Simulation summary

A (10-10) slab of HfZr2Ru3 (#164) (7.9 Å thin film) was studied in r²SCAN, where its density of states within about 0.2 eV of the Fermi level equals 0.547 states/eV per atom. Within HSE, a (100)-oriented slab of Co3Pt2Ni4 (thickness t ≈ 11 Å (ordered-cell indices), Cu substitution at the outermost Ni sites) is found to have a density of states within about 0.2 eV of the Fermi level of 0.273 states/eV per atom, a spin polarisation near the Fermi level of -25.63 % and a largest spin moment on one atom of 2.344 μB. Within PBEsol+SOC, a (100) slab of Pt7Ni4 (#2) (4.5 Å thin film) is found to have a density of states within about 0.2 eV of the Fermi level of 1.840 states/eV per atom, a largest spin moment on one atom of 0.708 μB and a largest orbital moment on one atom, in size of 0.068 μB. A (0001) slab of Pd3Te2 (#155) (7.9 Å thin film) was studied in r2SCAN+rVV10, where its density of states within about 0.2 eV of the Fermi level equals 0.891 states/eV per atom.